First-principles data

Compound, Symmetry, Case, Method, Cell volume per atom [Å3/atom]
magnesium zinc oxide MgZn5O6, P3m1, +1% biaxial strain in the (0001) plane, PBEsol, 12.0